Simulation summary

BaNd2PdO5 (P4/mbm) / r²SCAN / strongest infrared line: 582 cm-1 / strongest infrared line's intensity: 1479 km/mol / total infrared intensity: 7193 km/mol / highest polar longitudinal frequency: 685 cm-1
BaTm₂S₄ (Pnma, no. 62) / r²SCAN+rVV10 and r²SCAN / strongest infrared line: 191 cm-1 / strongest infrared line's intensity: 1090 km/mol / total infrared intensity: 3121 km/mol / highest polar longitudinal frequency: 337 cm-1
Mg₂Ni₃O₈ (C2/m, no. 12) / r²SCAN+U / strongest infrared line: 590 cm-1 / strongest infrared line's intensity: 1405 km/mol / total infrared intensity: 7074 km/mol / highest polar longitudinal frequency: 727 cm-1
Cu₂MgSiTe₃S (Cm, no. 8) / r²SCAN+rVV10 and r²SCAN / strongest infrared line: 434 cm-1 / strongest infrared line's intensity: 507 km/mol / total infrared intensity: 1856 km/mol / highest polar longitudinal frequency: 452 cm-1
ScOBr (Pmmn, no. 59) / r²SCAN+rVV10 and r²SCAN / strongest infrared line: 433 cm-1 / strongest infrared line's intensity: 929 km/mol / total infrared intensity: 2108 km/mol / highest polar longitudinal frequency: 640 cm-1
SrAu2GeSe4 (I222) / r²SCAN+rVV10 and r²SCAN / strongest infrared line: 258 cm-1 / strongest infrared line's intensity: 223 km/mol / total infrared intensity: 922 km/mol / highest polar longitudinal frequency: 279 cm-1
Zr2FePdSb2 (I-42d) / r²SCAN / strongest infrared line: 245 cm-1 / strongest infrared line's intensity: 1633 km/mol / total infrared intensity: 3506 km/mol / highest polar longitudinal frequency: 288 cm-1
SrTa2O6 (Pnma) / r²SCAN / strongest infrared line: 553 cm-1 / strongest infrared line's intensity: 1816 km/mol / total infrared intensity: 13594 km/mol / highest polar longitudinal frequency: 900 cm-1
HgZn₂Se₃ (Cc, no. 9) / r²SCAN+rVV10 and r²SCAN / strongest infrared line: 199 cm-1 / strongest infrared line's intensity: 141 km/mol / total infrared intensity: 1099 km/mol / highest polar longitudinal frequency: 241 cm-1
HfS₂ (Fd3̄m, no. 227) / r²SCAN / strongest infrared line: 177 cm-1 / strongest infrared line's intensity: 1008 km/mol / total infrared intensity: 1920 km/mol / highest polar longitudinal frequency: 318 cm-1
RhSnSbO₆ (P4₂nm, no. 102) / r²SCAN / strongest infrared line: 517 cm-1 / strongest infrared line's intensity: 1854 km/mol / total infrared intensity: 6333 km/mol / highest polar longitudinal frequency: 758 cm-1
BaY₂Te₄ (Pnma, no. 62) / r²SCAN+rVV10 and r²SCAN / strongest infrared line: 130 cm-1 / strongest infrared line's intensity: 385 km/mol / total infrared intensity: 1800 km/mol / highest polar longitudinal frequency: 202 cm-1